{"formula": "hexagonal Ru (ruthenium)", "sg": "P6_3/mmc, hexagonal", "case": "Ti_Ru + O_i defect complex, supercell: 96 sites, separation: 1.86 Å, shared host neighbors: none, Ru neighbors of O: 3", "xc": "RPBE on rescaled r2SCAN geometries", "remark": "not checked against measurements", "binding energy (positive if they attract) [eV]": 0.967}